With r2SCAN meta-GGA, we obtain for SrMgLa2 (space group Fm-3m, No. 225) (remark: doubtful) a λ_e-ph of 1.042 and an average distance an electron travels between collisions at room temperature of 1.515 nm.
With GGA-PBEsol, we obtain for ZrSc (space group Pbcm) (2 + 2 superlattice) a λ_e-ph of 0.639 and an average distance an electron travels between collisions at room temperature of 1.787 nm.
Calculations on Mg3Sr (space group Fm-3m) with r2SCAN meta-GGA yield a λ_e-ph of 0.394 and an average distance an electron travels between collisions at room temperature of 7.786 nm.
With r2SCAN meta-GGA, we obtain for YCu4Ag (space group F-43m, No. 216) a λ_e-ph of 0.355 and an average distance an electron travels between collisions at room temperature of 6.746 nm.